Computed values

## Ca2ZrFeO6 (space group Fm-3m)
r2SCAN+rVV10 results
calculated electronic band gap: 0.00 eV

## B2 RuAl (space group Pm-3m)
TM results
electronic density of states near the Fermi level (within about 0.2 eV): 0.779 states/eV per atom
average vF: 5.636 10⁵ m/s

## InBSb2 (space group Pmm2)
PBEsol+SOC results
remark: doubtful
average vF: 8.938 10⁵ m/s

## Au6MgAl (space group Fm-3m)
HISS+SOC results
electronic density of states near the Fermi level (within about 0.2 eV): 0.247 states/eV per atom